Simulation summary

H interstitial in amorphous SnO2
functional: r2SCAN
remark: a learned potential made the glass; not checked against measurements; the RPA puts such levels lower in energy; some of its traps are shallow in r2SCAN, and may ionise in a larger cell
standard deviation among sites of the thermodynamic charge transition level (+1/-1): 0.23 eV
σ of ε(+1/-1) over sites, after any downhill hop at each charge: 0.27 eV

Cl on O's site in amorphous In-Zn oxide (In:Zn = 1:5)
functional: HISS
remark: a learned potential made the glass; not checked against measurements; some sites trap no further electrons; some of its traps are shallow in r2SCAN, and may ionise in a larger cell
standard deviation among sites of the thermodynamic charge transition level (+1/-1): 0.50 eV

H interstitial in an amorphous In-Sb mixed oxide (In:Sb = 5:1 by moles of metal)
functional: r2SCAN
remark: a learned potential made the glass; not checked against measurements; the RPA puts such levels lower in energy
standard deviation of ε(+1/-1) across sites (hydride only for q = -1): 0.11 eV

O interstitial in an amorphous In-Zn mixed oxide (In:Zn = 5:1 by moles of metal)
functional: DD-PBE0
remark: a learned potential made the glass; not checked against measurements, and a related check on crystals missed
standard deviation among sites of the thermodynamic charge transition level (0/-2): 0.14 eV

H interstitial in an amorphous In-Hf mixed oxide (In:Hf = 5:1 by moles of metal)
functional: HISS
remark: a learned potential made the glass; not checked against measurements
standard deviation of ε(+1/-1) across sites (hydride only for q = -1): 0.19 eV

V_O defect in amorphous Al-Sn-Zn oxide, Al/Sn/Zn = 1/2/4
functional: HSE06
remark: a learned potential made the glass; not checked against measurements; the RPA puts such levels lower in energy
standard deviation among sites of the thermodynamic charge transition level (+2/0): 0.33 eV
σ of ε(+2/0) over sites, after any downhill hop at each charge: 0.26 eV
std. dev. over sites of the (+2/0) charge-state transition level, both charges at a fixed site: 0.33 eV

O interstitial in an amorphous In-Ga mixed oxide (In:Ga = 3:1 by moles of metal)
functional: HSE06
remark: a learned potential made the glass; not checked against measurements, and a related check on crystals missed
standard deviation among sites of the thermodynamic charge transition level (0/-2): 0.13 eV